{"formula": "AlPO4", "sg": "I-4", "xc": "r2SCAN+rVV10", "volumetric mass density [g/cm3]": 2.28, "energy above the lowest-energy combination of other phases [meV per atom]": 21, "atomisation energy per atom [eV atom⁻¹]": 5.98, "measured": "AlPO4 (phase not stated): density = 2618 kg/m³ (single crystal)"}
{"formula": "RuO2 (ruthenium oxide)", "sg": "P21/m", "xc": "r2SCAN meta-GGA", "volumetric mass density [g/cm3]": 6.27, "atomisation energy per atom [eV atom⁻¹]": 4.97, "measured": "RuO2 (P42/mnm): cohesive energy = 5.02 eV per atom (heats of formation); RuO2 (tetragonal, P42/mnm): density = 6.97 g/cm³ (relative density)"}
{"formula": "Tl2Au4Se3", "sg": "Pmmn", "xc": "r2SCAN meta-GGA", "volumetric mass density [g/cm3]": 10.11, "energy above the lowest-energy combination of other phases [meV per atom]": -11, "atomisation energy per atom [eV atom⁻¹]": 3.10}
{"formula": "Ir-Zn-Sn compound Ir2Zn3Sn5", "sg": "C2/c", "case": "spin-unpolarized", "xc": "r2SCAN meta-GGA", "volumetric mass density [g/cm3]": 9.30, "atomisation energy per atom [eV atom⁻¹]": 3.71, "DOS(EF) [per eV per atom]": 0.267}
{"formula": "LiCaGe3 (lithium calcium germanide)", "sg": "P-3m1", "xc": "r2SCAN meta-GGA", "volumetric mass density [g/cm3]": 4.14, "energy above the lowest-energy combination of other phases [meV per atom]": 39, "atomisation energy per atom [eV atom⁻¹]": 3.48, "DOS(EF) [per eV per atom]": 0.10}
{"formula": "TaRh3Ge3", "sg": "P1", "xc": "r2SCAN meta-GGA", "volumetric mass density [g/cm3]": 10.36, "energy above the lowest-energy combination of other phases [meV per atom]": 76, "atomisation energy per atom [eV atom⁻¹]": 5.64, "DOS(EF) [per eV per atom]": 0.23}
{"formula": "Ca3Ag4Si3 (calcium silver silicide)", "sg": "Cmc21", "xc": "r2SCAN meta-GGA", "volumetric mass density [g/cm3]": 4.87, "energy above the lowest-energy combination of other phases [meV per atom]": 35, "atomisation energy per atom [eV atom⁻¹]": 3.54, "DOS(EF) [per eV per atom]": 0.27}
{"formula": "Nb6BiSb (niobium bismuth antimonide)", "sg": "F4132", "xc": "r2SCAN meta-GGA", "volumetric mass density [g/cm3]": 9.81, "energy above the lowest-energy combination of other phases [meV per atom]": -1, "atomisation energy per atom [eV atom⁻¹]": 5.63, "DOS(EF) [per eV per atom]": 0.34}
{"formula": "Ca2GeP4Pt", "sg": "P2/c", "xc": "r2SCAN meta-GGA", "volumetric mass density [g/cm3]": 4.72, "energy above the lowest-energy combination of other phases [meV per atom]": 78, "atomisation energy per atom [eV atom⁻¹]": 4.29, "DOS(EF) [per eV per atom]": 0.10}
{"formula": "Fe2Ti2O7 (iron titanium oxide)", "sg": "Cm", "xc": "r2SCAN+U", "volumetric mass density [g/cm3]": 3.53, "energy above the lowest-energy combination of other phases [meV per atom]": 139}
{"formula": "P2SiZn", "sg": "P-4m2", "xc": "r2SCAN meta-GGA", "volumetric mass density [g/cm3]": 3.42, "energy above the lowest-energy combination of other phases [meV per atom]": 48, "atomisation energy per atom [eV atom⁻¹]": 3.59, "measured": "P2SiZn (chalcopyrite, I-42d): density = 3.391 g/cm³ (X-ray)"}
{"formula": "LiAuSe2 (lithium gold selenide)", "sg": "C2/m", "xc": "r2SCAN+rVV10", "volumetric mass density [g/cm3]": 6.93, "energy above the lowest-energy combination of other phases [meV per atom]": 28, "atomisation energy per atom [eV atom⁻¹]": 3.26, "DOS(EF) [per eV per atom]": 0.10}
{"formula": "W-Ni-Cu compound W2NiCu", "sg": "P1", "xc": "r2SCAN meta-GGA", "volumetric mass density [g/cm3]": 15.14, "energy above the lowest-energy combination of other phases [meV per atom]": 57, "atomisation energy per atom [eV atom⁻¹]": 6.09, "DOS(EF) [per eV per atom]": 0.57}
{"formula": "BaZnO (barium zinc oxide)", "sg": "Cmcm", "xc": "r2SCAN meta-GGA", "volumetric mass density [g/cm3]": 5.86, "energy above the lowest-energy combination of other phases [meV per atom]": 105, "atomisation energy per atom [eV atom⁻¹]": 3.88, "DOS(EF) [per eV per atom]": 0.18}
{"formula": "OSi2Ti5", "sg": "Pbam", "xc": "r2SCAN meta-GGA", "volumetric mass density [g/cm3]": 4.61, "energy above the lowest-energy combination of other phases [meV per atom]": 111, "atomisation energy per atom [eV atom⁻¹]": 5.61, "DOS(EF) [per eV per atom]": 0.58}
{"formula": "YTaF8 (yttrium tantalum fluoride)", "sg": "P21/c", "xc": "r2SCAN+rVV10", "volumetric mass density [g/cm3]": 5.54, "energy above the lowest-energy combination of other phases [meV per atom]": -13, "atomisation energy per atom [eV atom⁻¹]": 5.90}
{"formula": "Cu3Co9O16 (copper cobalt oxide)", "sg": "P-4", "xc": "r2SCAN+U", "volumetric mass density [g/cm3]": 5.99, "energy above the lowest-energy combination of other phases [meV per atom]": 80}
{"formula": "Al2SiO5", "sg": "Pnnm", "xc": "r2SCAN+rVV10", "volumetric mass density [g/cm3]": 3.17, "energy above the lowest-energy combination of other phases [meV per atom]": 18, "atomisation energy per atom [eV atom⁻¹]": 6.57, "measured": "density = 3145 kg/m³ (andalusite, single crystal)"}
{"formula": "LiGdHfO4", "sg": "P4122", "xc": "r2SCAN meta-GGA", "volumetric mass density [g/cm3]": 6.68, "energy above the lowest-energy combination of other phases [meV per atom]": 158, "atomisation energy per atom [eV atom⁻¹]": 6.62}
{"formula": "Sc3ZrN (scandium zirconium nitride)", "sg": "P-3m1", "xc": "r2SCAN meta-GGA", "volumetric mass density [g/cm3]": 4.19, "energy above the lowest-energy combination of other phases [meV per atom]": 26, "atomisation energy per atom [eV atom⁻¹]": 5.37, "DOS(EF) [per eV per atom]": 0.55}
{"formula": "CdBeO2 (cadmium beryllium oxide)", "sg": "P21/c", "xc": "r2SCAN meta-GGA", "volumetric mass density [g/cm3]": 6.30, "energy above the lowest-energy combination of other phases [meV per atom]": 41, "atomisation energy per atom [eV atom⁻¹]": 4.71}
{"formula": "pyrite-type CoTe2", "xc": "r2SCAN+rVV10", "volumetric mass density [g/cm3]": 8.19, "atomisation energy per atom [eV atom⁻¹]": 3.51, "DOS(EF) [per eV per atom]": 0.246, "measured": "CoTe2 (marcasite, Pnnm): density = 8 g/cm³ (from X-ray cell), cohesive energy = 3.1 eV per atom (atomization enthalpy at 298 K, emf cell)"}
{"formula": "Sr2LaAlO5", "sg": "Pbcm", "xc": "r2SCAN meta-GGA", "volumetric mass density [g/cm3]": 5.39, "atomisation energy per atom [eV atom⁻¹]": 6.14}
{"formula": "CrNb8VO7 (chromium niobium vanadium oxide)", "sg": "P4/mmm", "xc": "r2SCAN meta-GGA", "volumetric mass density [g/cm3]": 7.42, "energy above the lowest-energy combination of other phases [meV per atom]": 32, "atomisation energy per atom [eV atom⁻¹]": 6.48, "DOS(EF) [per eV per atom]": 0.34}